Crystal  System  Functional  Remark  Lower bound of log10 of the oxidized-W-to-SiO2 uptake-rate ratio at 250 °C  log10 of the oxidized-W/SiO2 uptake rate ratio, upper limit, at 250 °C
a-WO3 vs. a-SiO2 substrate pair (the former modeling W native oxide with 4.1 OH/nm², the latter with 4.1 OH/nm²)  initial uptake of MoCl5 after the inhibitor (dimethylamino)trimethylsilane (100 Pa; a full layer wherever it stays), precursor partial pressure 10 Pa  transition-state theory on optB88-vdW//r2SCAN+rVV10 (no better than guessing on published processes)  r2SCAN+rVV10 missed its lab check on sticking probabilities; first steps on ideal surfaces, not a film's selectivity; one patch of a glass that a learned potential made; the limits are for a further step that takes 1 s or no time; the slab has a lower form; this approach missed its lab check on selectivity; uptake on oxidised W may be too high  -0.7  2.3